With r2SCAN+rVV10, we obtain for the V (110)/monolayer WS2 contact a work per unit area to rigidly separate the interface of 1.90 J/m^2, an equilibrium interlayer distance deq of 2.10 Å, a contact work function of 4.94 eV and a VL shift on addition of the two-dimensional layer of -0.337 eV.
With r2SCAN+rVV10, we obtain for the MoSi2 (110)/monolayer WS2 contact a work per unit area to rigidly separate the interface of 0.593 J/m^2, an equilibrium interlayer distance deq of 2.85 Å, a contact work function of 4.19 eV and a VL shift on addition of the two-dimensional layer of 0.0868 eV.